First-principles data

With r2SCAN, we obtain for Er2MoO6 in C2/c an electron density of states mass of 9.0 m_e, an effective density of conduction states at 300 K of 6.8e+20 per cm³, a distance to the next conduction band of 0.00 eV, a hole mass of 2.2 m_e, a hole density of states mass of 5.8 m_e and an effective density of valence states at 300 K of 3.5e+20 per cm³.
With r²SCAN+U, we obtain for orthorhombic lanthanum molybdenum oxide LaMoO₄ in Cmcm an electron density of states mass of 5.1 m_e, an effective density of conduction states at 300 K of 2.9e+20 per cm³, a distance to the next conduction band of its spin of 0.00 eV, a hole mass of 3.3 m_e, a hole density of states mass of 4.4 m_e and an effective density of valence states at 300 K of 2.3e+20 per cm³.
With r2SCAN, we obtain for monoclinic cesium thallium plutonium oxide Cs₃Tl₂PuO₆ in C2/m an electron density of states mass of 5.7 m_e, an effective density of conduction states at 300 K of 3.4e+20 per cm³, a distance to the next conduction band of its spin of 0.07 eV, a distance to the conduction bottom of the other spin of 0.13 eV, a hole mass of 2.5 m_e and a hole density of states mass of 4.2 m_e.
With r2SCAN, we obtain for IrBiAs in P21/c an electron density of states mass of 1.4 m_e, an effective density of conduction states at 300 K of 4.3e+19 per cm³, a distance to the next conduction band of 0.00 eV, a hole mass of 0.32 m_e, a hole density of states mass of 0.99 m_e and an effective density of valence states at 300 K of 2.5e+19 per cm³.